Calculated properties

AlAs, -1.6% isotropic strain within the (110) plane by DFT (PBEsol) => hole mass (harmonic mean over directions) 0.239 m_e, shear modulus (Hill average) 40.27 GPa, Young's modulus (Hill average) 103.2 GPa, energy relative to the unstrained cell 5.507 meV/atom, mean in-plane stress, positive in tension -2.415 GPa; vs measured: unstrained AlAs (F-43m): shear modulus = 42.4 GPa, Young's modulus = 116 GPa